{"formula": "Pt2B", "sg": "P6_3/mmc", "case": "iron dopant on a platinum site (Fe(Pt)), substitution level 1/16", "xc": "r²SCAN", "density of states within about 0.4 eV of the Fermi level [states/eV per atom]": 0.471, "spin polarisation near the Fermi level [%]": -8.89, "net spin moment of the cell [μB]": 3.22, "largest spin moment on one atom [μB]": 3.004}
{"formula": "Sn3Pt2", "sg": "P6_3/mmc", "case": "cadmium dopant on a tin site (Cd(Sn)) (10-fold site), x_Cd = 4.17%", "xc": "GGA-PBEsol", "density of states within about 0.4 eV of the Fermi level [states/eV per atom]": 0.331}
{"formula": "La6IrTe2", "sg": "P31m", "case": "neutral Te vacancy, 27-atom cell", "xc": "r²SCAN", "density of states within about 0.4 eV of the Fermi level [states/eV per atom]": 1.082}
{"formula": "NbMo2Al12", "sg": "Cm", "xc": "r²SCAN", "density of states within about 0.4 eV of the Fermi level [states/eV per atom]": 0.390, "energy of mixing from MoAl4 and NbAl4 in the Cm structure [meV/atom]": 17.71}